{"formula": "Ge2 O3", "sg": "R-3, #148", "xc": "LDA", "remark": "without LO-TO splitting", "top optical phonon [cm⁻¹]": 695}
{"formula": "Cr3 Ti1 W2", "sg": "Amm2, #38", "xc": "HSE06", "volume [Å³ per atom]": 13.5}
{"formula": "ordered Si0.125Ge0.875", "sg": "P-4m2, #115", "case": "at a pressure of 4 GPa", "xc": "GFN1-xTB (tight binding)", "lowest optical phonon at the zone centre (negative if imaginary) [cm⁻¹]": 28.24}
{"formula": "GaNbF6", "sg": "Fm-3m", "xc": "HSE06", "computed smallest direct gap [eV]": 4.681}
{"formula": "Ba1 Ir2 Sb2", "sg": "I4/mmm, #139", "xc": "PBEsol", "resistivity times mean free path, ρλ (in the basal plane) [10⁻¹⁶ Ω m²]": 19.65, "resistivity times mean free path, ρλ (along c) [10⁻¹⁶ Ω m²]": 14.18, "Poisson's ratio (Hill average)": 0.291, "longitudinal speed of sound in a polycrystal [km/s]": 3.453, "transverse speed of sound in a polycrystal [km/s]": 1.873, "elastic Debye temperature [K]": 215.3}
{"formula": "SiGe8C", "sg": "R3m", "xc": "r2SCAN", "volume [Å³ per atom]": 20.4}
{"formula": "GaBP2", "sg": "P-4m2", "case": "+1.2% biaxial strain in the (110) plane", "xc": "LDA", "remark": "doubtful: the gap is so narrow that the bands may be crossed or inverted", "computed smallest direct gap [eV]": 0.580}
{"formula": "tetragonal BaO2", "sg": "I4/mmm, #139", "case": "uniaxial strain ∥ [100]: -2%", "xc": "r2SCAN", "energy relative to the unstrained cell [meV/atom]": 2.290, "uniaxial stress, positive in tension [GPa]": -2.034}
{"formula": "F6 Tl2 Zr1", "sg": "P-3m1, #164", "case": "+2% (0001) biaxial strain", "xc": "r2SCAN", "remark": "without LO-TO splitting", "top optical phonon [cm⁻¹]": 566}
{"formula": "Fe6 Ge1 Tl1", "sg": "P4/mmm, #123", "xc": "r2SCAN+rVV10", "net moment [μB per atom]": 1.93}
{"formula": "Ba1 N6", "sg": "P21/m, #11", "xc": "HSE06", "computed band gap [eV]": 5.12}
{"formula": "MgY2N", "sg": "P63/mmc", "xc": "HSEsol", "density of states within about 0.2 eV of the Fermi level [states/eV per atom]": 0.861}
{"formula": "L12 Pt3Ag", "xc": "SG4", "lowest optical phonon at the zone centre (negative if imaginary) [cm⁻¹]": 127.4}
{"formula": "PtAgZn2", "sg": "Fm-3m", "xc": "revTPSS", "volume [Å³ per atom]": 14.3}
{"formula": "RbRhTe2", "sg": "R3m", "xc": "SCAN", "volume [Å³ per atom]": 29.1}
{"formula": "Sc4BiSb3Te4", "sg": "I4mm", "xc": "vdW-DF-C09", "density of states within about 0.4 eV of the Fermi level [states/eV per atom]": 0.494}
{"formula": "ordered Cd0.5Hg0.5S0.5Se0.5", "sg": "P3m1, #156", "xc": "PET-OMat-S (machine-learned potential)", "remark": "without LO-TO splitting", "top optical phonon [cm⁻¹]": 266}
{"formula": "Li5Ga4", "sg": "P-3m1", "xc": "AM05", "remark": "doubtful: it includes the strain energy of another functional's geometry", "energy of formation [eV per atom]": -0.33}
{"formula": "Nb2GaC MAX phase", "case": "+0.75% (0001) biaxial strain", "xc": "MACE-MPA-0 (machine-learned potential)", "lowest optical phonon at the zone centre (negative if imaginary) [cm⁻¹]": 80.75}
{"formula": "LaBiO2Se", "sg": "P21/m", "case": "+1.5% uniaxial strain along [001]", "xc": "r2SCAN", "computed band gap [eV]": 2.57}
{"formula": "MoIrZn", "sg": "P4mm", "xc": "LDA", "volume [Å³ per atom]": 13.8}
{"formula": "Nb3 Pt2 V3", "sg": "R32, #155", "case": "with the lattice vectors of Ta3Nb3Pt2", "xc": "r2SCAN", "net moment [μB per atom]": 0.38}
{"formula": "Au1 Ba2 Cu2", "sg": "R-3m, #166", "xc": "PBEsol", "volume [Å³ per atom]": 31.8}
{"formula": "C1 Sc2", "sg": "R-3m, #166", "xc": "MS0", "remark": "doubtful: the gap is so narrow that the bands may be crossed or inverted", "computed smallest direct gap [eV]": 0.317}